gas-phase dissociative electron attachment e⁻ + EtSH → C2H5 + SH⁻, parent molecule: ethanethiol | CCSD(T)//ωB97X-D3(BJ) (remark: not checked against measurements) | thermodynamic energy threshold E$_{thr}$ at 0 K 0.85 eV
gas-phase dissociative electron attachment e⁻ + Zn(OMe)2 → Zn(OMe)⁻ + OCH3 | r2SCAN-D4//ωB97X-D3(BJ) (remark: not checked against measurements) | thermodynamic energy threshold E$_{thr}$ at 0 K 1.70 eV
gas-phase ion-pair formation e⁻ + Mo(iPrCp)2H2 → Mo(iPrCp)H2⁺ (rearranged) + iPrCp⁻ + e⁻ | r2SCAN-D4//ωB97X-D3(BJ) (remark: not checked against measurements) | thermodynamic energy threshold E$_{thr}$ at 0 K 9.53 eV
PdCl(g) + e⁻ → Pd(g) + Cl⁻(g) | ωB97M-V//ωB97X-D3(BJ) (remark: not checked against measurements) | thermodynamic energy threshold E$_{thr}$ at 0 K -0.78 eV
dissociative electron capture by gaseous WF$_{2}$Cl$_{3}$ to give WFCl$_{3}$ + F⁻ | PBE0-D3(BJ)//ωB97X-D3(BJ) (remark: not checked against measurements) | thermodynamic energy threshold E$_{thr}$ at 0 K 1.28 eV
ion-pair production in the gas phase (e + TiF(NH$_{3}$) → NH$_{3}$⁺ + TiF⁻ + e) | r2SCAN-D4//ωB97X-D3(BJ) (remark: not checked against measurements; a ground state's spin is unsure) | thermodynamic energy threshold E$_{thr}$ at 0 K 10.21 eV
the gas-phase ion-pair formation e⁻ + SeH(SMe) → SeH⁻ + SMe⁺ + e⁻ | ωB97M-V//ωB97X-D3(BJ) (remark: not checked against measurements) | thermodynamic energy threshold E$_{thr}$ at 0 K 9.42 eV
dissociative electron attachment to gas-phase NiOBr yielding NiO⁻ + Br | CCSD(T)//ωB97X-D3(BJ) (remark: not checked against measurements; a ground state's spin is unsure) | thermodynamic energy threshold E$_{thr}$ at 0 K 1.34 eV
gas-phase ion-pair formation e⁻ + ScCp3 → ScCp2⁺ + Cp⁻ + e⁻ | r2SCAN-D4//ωB97X-D3(BJ) (remark: not checked against measurements) | thermodynamic energy threshold E$_{thr}$ at 0 K 6.42 eV
gas-phase dissociative ionization e⁻ + Hf(NMe2)3(OiPr) → Hf(NMe2)2(OiPr) + NMe2⁺ + 2 e⁻ | B2GP-PLYP-D3(BJ)//ωB97X-D3(BJ) (remark: not checked against measurements; a ground state's spin is unsure; the ion is taken intact, though it has a lower isomer) | thermodynamic energy threshold E$_{thr}$ at 0 K 12.96 eV
the gas-phase dissociative ionization e⁻ + NHiPr → (CH3)2CNH + H⁺ + 2 e⁻, parent molecule: isopropylaminyl radical | ωB97M-V//ωB97X-D3(BJ) (remark: not checked against measurements) | thermodynamic energy threshold E$_{thr}$ at 0 K 14.42 eV
the gas-phase ion-pair formation e⁻ + HNEtMe → C2H5⁻ + NHMe⁺ (rearranged) + e⁻, parent molecule: ethylmethylamine | PBE0-D3(BJ)//ωB97X-D3(BJ) (remark: not checked against measurements) | thermodynamic energy threshold E$_{thr}$ at 0 K 9.79 eV
gas-phase dissociative electron attachment e⁻ + disilazane → SiH3NHSiH2 + H⁻ | r2SCAN-D4//ωB97X-D3(BJ) (remark: not checked against measurements) | thermodynamic energy threshold E$_{thr}$ at 0 K 2.98 eV
gas-phase ion-pair formation e⁻ + Hf(SiMe3)Cl3 → HfCl3⁻ + SiMe3⁺ + e⁻ | r2SCAN-D4//ωB97X-D3(BJ) (remark: not checked against measurements) | thermodynamic energy threshold E$_{thr}$ at 0 K 7.72 eV
W(PF$_{3}$)$_{2}$⁻ formation through loss of neutral PF$_{3}$ in DEA to gaseous W(PF$_{3}$)$_{3}$ | r2SCAN-D4//ωB97X-D3(BJ) (remark: not checked against measurements) | thermodynamic energy threshold E$_{thr}$ at 0 K 0.88 eV
the gas-phase dissociative ionization e⁻ + BCl3(SMe2) → BCl2(SMe2)⁺ + Cl + 2 e⁻ | B2GP-PLYP-D3(BJ)//ωB97X-D3(BJ) (remark: not checked against measurements) | thermodynamic energy threshold E$_{thr}$ at 0 K 10.20 eV
the gas-phase dissociative electron attachment e⁻ + SiHFBr → SiHF + Br⁻ | r2SCAN-D4//ωB97X-D3(BJ) (remark: not checked against measurements) | thermodynamic energy threshold E$_{thr}$ at 0 K -0.25 eV
gas-phase dissociative ionization e⁻ + BCl2(OEt) → BCl2⁺ + OEt + 2 e⁻ | PBE0-D3(BJ)//ωB97X-D3(BJ) (remark: not checked against measurements; a structure keeps a stray imaginary mode) | thermodynamic energy threshold E$_{thr}$ at 0 K 13.01 eV
gas-phase dissociative electron attachment e⁻ + AlMe3(PH3) → AlMe2(PH3) + CH3⁻ | CCSD(T)//ωB97X-D3(BJ) (remark: not checked against measurements) | thermodynamic energy threshold E$_{thr}$ at 0 K 3.49 eV
the gas-phase dissociative ionization e⁻ + Si(NH2) → Si + NH2⁺ + 2 e⁻ | B2GP-PLYP-D3(BJ)//ωB97X-D3(BJ) (remark: not checked against measurements) | thermodynamic energy threshold E$_{thr}$ at 0 K 15.42 eV
gas-phase ion-pair formation e⁻ + InH2(tBu) → InH2⁻ + tBu⁺ + e⁻ | B2GP-PLYP-D3(BJ)//ωB97X-D3(BJ) (remark: not checked against measurements) | thermodynamic energy threshold E$_{thr}$ at 0 K 7.63 eV
dissociative electron attachment to gas-phase InCl(PH$_{3}$) yielding In(PH$_{3}$)⁻ + Cl | r2SCAN-D4//ωB97X-D3(BJ) (remark: not checked against measurements) | thermodynamic energy threshold E$_{thr}$ at 0 K 3.92 eV
dissociative electron attachment to gas-phase CH$_{2}$ClBr yielding CH$_{2}$Br⁻ + Cl | r2SCAN-D4//ωB97X-D3(BJ) (remark: not checked against measurements) | thermodynamic energy threshold E$_{thr}$ at 0 K 2.52 eV
the gas-phase dissociative electron attachment e⁻ + TiCl(OMe)3 → TiCl(OMe)2⁻ + OCH3 | B2GP-PLYP-D3(BJ)//ωB97X-D3(BJ) (remark: not checked against measurements; a ground state's spin is unsure) | thermodynamic energy threshold E$_{thr}$ at 0 K 3.70 eV
gas-phase electron-impact dissociative ionization e + CH$_{2}$FO → HCHO⁺ + F + 2e, parent molecule: fluoromethoxy radical | B2GP-PLYP-D3(BJ)//ωB97X-D3(BJ) (remark: not checked against measurements) | thermodynamic energy threshold E$_{thr}$ at 0 K 12.60 eV
dissociative ionization of gas-phase FSO3H by electron impact to give OSFO2⁺ + H + 2e⁻, parent molecule: fluorosulfonic acid | CCSD(T)//ωB97X-D3(BJ) (remark: not checked against measurements) | thermodynamic energy threshold E$_{thr}$ at 0 K 17.29 eV
the gas-phase dissociative ionization e⁻ + OsCl3 → OsCl2 + Cl⁺ + 2 e⁻ | CCSD(T)//ωB97X-D3(BJ) (remark: not checked against measurements) | thermodynamic energy threshold E$_{thr}$ at 0 K 15.88 eV
dissociative electron attachment to gas-phase GeBrI$_{3}$ yielding GeBrI$_{2}$⁻ + I | B2GP-PLYP-D3(BJ)//ωB97X-D3(BJ) (remark: not checked against measurements) | thermodynamic energy threshold E$_{thr}$ at 0 K -1.35 eV
dissociative electron capture by gaseous SnF(OH)$_{2}$ to give Sn(OH)$_{2}$ + F⁻ | CCSD(T)//ωB97X-D3(BJ) (remark: not checked against measurements) | thermodynamic energy threshold E$_{thr}$ at 0 K -0.49 eV
gas-phase dissociative ionization e⁻ + Hnacnac → CH3NHCCHC(CH3)NCH3 + CH3⁺ + 2 e⁻, parent molecule: N,N'-dimethyl-2,4-pentanediimine (enamine) | PBE0-D3(BJ)//ωB97X-D3(BJ) | thermodynamic energy threshold E$_{thr}$ at 0 K 14.22 eV
gas-phase DEA channel SnH$_{2}$(thf) + e⁻ → SnH$_{2}$⁻ + THF, thf: tetrahydrofuran | r2SCAN-D4//ωB97X-D3(BJ) (remark: not checked against measurements) | thermodynamic energy threshold E$_{thr}$ at 0 K -0.59 eV
dissociative electron capture by gaseous SnH$_{2}$(AsH$_{3}$) to give SnH(AsH$_{3}$) + H⁻ | PBE0-D3(BJ)//ωB97X-D3(BJ) (remark: not checked against measurements) | thermodynamic energy threshold E$_{thr}$ at 0 K 1.99 eV